{"compound": "LuRhIn5", "space_group": "P4/mmm, no. 123", "method": "r2SCAN", "highest Γ-point phonon frequency without LO–TO splitting [cm⁻¹]": 191, "min. optical phonon freq. [cm⁻¹]": 74, "frequency ω for in-phase motion of lutetium and its periodic copies [cm⁻¹]": 92}
{"compound": "Li3IrAl2", "space_group": "P-3m1, no. 164", "method": "r2SCAN", "highest Γ-point phonon frequency without LO–TO splitting [cm⁻¹]": 438, "min. optical phonon freq. [cm⁻¹]": 141, "root-mean-square vibrational frequency [cm⁻¹]": 303}
{"compound": "potassium difluoroiodate", "space_group": "P-42_1m, no. 113", "method": "r2SCAN", "highest Γ-point phonon frequency without LO–TO splitting [cm⁻¹]": 840}
{"compound": "BaPbCl2F2", "space_group": "P4mm", "method": "r²SCAN+rVV10", "highest Γ-point phonon frequency without LO–TO splitting [cm⁻¹]": 296, "dominant Raman peak position (120–400 cm⁻¹ window) [cm⁻¹]": 169, "Raman efficiency of the most intense line between 120 and 400 cm⁻¹ [10⁻⁹ per cm and steradian]": 57.4, "combined scattering efficiency of all Raman peaks from 120 to 400 cm⁻¹ (longitudinal optical phonons omitted) [10⁻⁹ per cm and steradian]": 151.2, "fraction of the full spectrum's integrated Raman intensity due to the strongest line from 120 to 400 cm⁻¹ [%]": 28}